According to r²SCAN, Yb2RhRuO6 [C2/m] has a DOS at the Fermi level (SOC included) of 0.88 per eV per atom.

At the r²SCAN level, TiCuGe [P-62m] shows a worst-axis resistivity scaling figure of merit ρ_0 × λ of 554 ×10⁻¹⁶ Ω m².

According to r²SCAN, ScHf6N [C2/c] has a cell volume per atom of 20.1 Å³/atom.

At the r²SCAN level, W2Ir2PtB5 [Imm2] shows an average net Bader charge per W atom of 1.23 e, an average net Bader charge per Ir atom of -0.45 e, an average net Bader charge per Pt atom of -0.70 e and an average net Bader charge per B atom of -0.17 e.